Simulation summary

Q: What does r2SCAN give for a (001)-oriented surface of NiGe (P4/nmm) (4.8-Å-thick slab) (remark: doubtful: the k-mesh, or the interpolation on it, may be too coarse)?
A: The E_vac − EF is 4.66 eV.

Task: estimate the PBEsol result for a (100)-oriented slab of Rb2NiSb2 (thickness t ≈ 7 Å (ordered-cell indices), Bi substitution at the outermost Sb sites).
Answer: ionization potential 2.48 eV